Simulation summary

According to r2SCAN+rVV10, trifluoroacetylacetone (enol) adsorbed on α-cristobalite SiO2(101) with 4.9 single silanols per nm² (0.61 intact molecules per nm²) has a surface preparation energy (distortion to the adsorption geometry) of 0.17 eV, a distortion energy of the adsorbate, E_dist,ads of 0.04 eV, an interaction energy (E_int) of the distorted fragments, adsorbate and surface of -1.12 eV and a nonlocal dispersion component of E_ads of -0.38 eV.